Calculations on CGeSi4 (C2221, no. 20) with TPSS (remark: doubtful: it includes the strain energy of another functional's geometry) yield a formation enthalpy of 0.1 eV per atom.
With LDA, we obtain for the (100) surface of Ge4Si (C2/m) (5.7 Å film, hydrogen-capped) a centre-to-centre vertical distance between the film's highest and lowest atoms other than hydrogen of 4.498 angstrom and a minimum interatomic distance excluding H atoms of 2.370 angstrom.
Calculations on the (100) ordered Zr0.5Ti0.5O2 surface (I-4m2, no. 119) (film thickness 7.8 Å) with PBEsol yield an electron affinity (EA) of 3.9 eV.
With PBE+rVV10L, we obtain for RhLiPb4 (I422) an average DOS within approximately ±0.4 eV of the Fermi level of 0.474 states/eV per atom.
With PBE, we obtain for C4GeSi4Sn (P3m1, no. 156) an average DOS within approximately ±0.4 eV of the Fermi level of 0.144 states/eV per atom.
With r2SCAN, we obtain for a Nb-for-Cr substitution in CrPTi (P-62m, no. 189) (1 in every 9 substituted) a substitution energy E_sub of 0.5 eV.
Calculations on the (110) zinc-blende CTa surface (film thickness 6.8 Å) with revPBE yield a computed bandgap energy of 0.2 eV.
With PBEsol, we obtain for the (110) Al4Ni3 surface (C2/m, no. 12) (film thickness 10.8 Å) an average DOS within approximately ±0.2 eV of the Fermi level of 0.535 states/eV per atom.
Calculations on K4Se3S3 (P1) with HSE06+D3(BJ) yield a computed bandgap energy of 1.9 eV.
Calculations on a neutral Mo vacancy in TaMoSSe3 (P3m1) (24-atom cell, from the pure elements) with PBE (remark: doubtful: it includes the strain energy of another functional's geometry) yield an E_f of 5.3 eV.
With AM05, we obtain for a Ga-for-Ge substitution in ordered Ge0.1Si0.9 (R3m, no. 160) (1 in every 4 substituted) (remark: doubtful: it includes the strain energy of another functional's geometry) a substitution energy E_sub of 0.5 eV.
With PBEsol, we obtain for Zr2VC3 (Immm) an average distance d_avg from V to the 6 nearest atoms of 2.200 angstrom.
With PET-OMat-S (machine-learned potential), we obtain for Co6Fe4MnNi5 (Fmmm, no. 69) a θD from elastic constants of 437.7 K.
With PBEsol, we obtain for the (001) surface of BaSeS3 (P21/m) (6.8 Å film) an ionization energy of 5.0 eV.
With B3PW91, we obtain for ordered AlSb0.25As0.75 (P-43m, no. 215) a computed bandgap energy of 1.9 eV.
With rev-vdW-DF2, we obtain for a free-standing 2D crystal of PtS2Se2Sn (Pm, no. 6) (thickness of 2 layers) (remark: doubtful) an electron affinity (EA) of 4.7 eV.
With PBEsol, we obtain for the (001) AgCaZn surface (C2/m, no. 12) (film thickness 21.1 Å) a nearest-neighbor distance averaged over all atoms of 2.763 angstrom, a vertical distance between the film's topmost and bottommost nuclei of 19.04 angstrom and a minimum atomic pair distance r_min of 2.532 angstrom.
With PBE+D3, we obtain for the (110) surface of chalcopyrite MgSnAs2 (I-42d) (6.5 Å film) an electron affinity (EA) of 4.6 eV.
Calculations on a sheet of W2MoReSe7S with r2SCAN (remark: doubtful: a missing or small moment may come from starting with too little spin, or none) yield an average DOS within approximately ±0.4 eV of the Fermi level of 0.350 states/eV per atom.
Calculations on MnS2 (P-1) with PBE (remark: doubtful: it includes the strain energy of another functional's geometry) yield a formation enthalpy of -0.6 eV per atom. Experimentally, MnS2 (hauerite, Pa-3) has a formation enthalpy of -223.8 kJ/mol (298 K).
With PBE, we obtain for the (001) Pt surface (film thickness 9.9 Å) an average DOS within approximately ±0.2 eV of the Fermi level of 1.858 states/eV per atom.
With SevenNet-l3i5 (machine-learned potential), we obtain for a neutral O vacancy (site 4 of 6) in ordered In0.5Ga1.5O3 (Cm, no. 8) (30-atom simulation cell, with respect to the elemental phases) an E_f of 4.1 eV.
Calculations on the (111) L12 In3Y surface (film thickness 8.1 Å) with PBE yield a vacuum work function of 3.9 eV.
With WC, we obtain for an Ag-for-Cd substitution (next to 1 S and 3 Se) in Cd2S5SeZn4 (P3m1, no. 156) (1 in every 6 substituted) a substitution energy E_sub of 1.3 eV.
Calculations on ordered LuSe0.75S0.25 (Pm-3m, no. 221) with PBE yield a formation enthalpy of -1.6 eV per atom.
Calculations on P substituting for S (site 2 of 4) in NbW2SnS8 (P-6m2) (1 in 24) with LDA (remark: doubtful: it includes the strain energy of another functional's geometry) yield a substitution energy E_sub of 2.5 eV.
Calculations on the (11-20) InO3Sc surface (P3m1, no. 156) (film thickness 8.4 Å) with PBEsol yield a computed direct gap Eg,dir of 2.237 eV.
With PBE, we obtain for Al2O3 (R-3, no. 148) a computed largest gap near EF of 5.653 eV and a computed ε(lowest unoccupied) − ε(highest occupied) of 5.653 eV. Measurements on Al2O3 (phase not stated) find a band gap of 8.8 eV (direct).
With LDA, we obtain for the (10-10) surface of CuSe (P63/mmc) (6.7 Å film) (remark: doubtful: it includes the strain energy of another functional's geometry) a surface energy σ of 0.7 J/m².
With r2SCAN, we obtain for InGaTe2 (Pm) an average DOS within approximately ±0.4 eV of the Fermi level of 0.393 states/eV per atom.
With LDA, we obtain for GeSb2SeTe3 (R3m) (remark: doubtful: it includes the strain energy of another functional's geometry) a formation enthalpy of -0.1 eV per atom.
With WC, we obtain for the (001) surface of CoNiSi4 (C2/m) (6.4 Å film) a vacuum work function of 4.8 eV.